Calculated properties

A neutral Si-site vacancy (V(Si)) in MoSiC2 (space group #186) (32-atom supercell) was studied in PBE, where its mean outward shift of the defect site's first shell of neighbours equals 0.287 Å and its largest shift of a host atom equals 0.447 Å.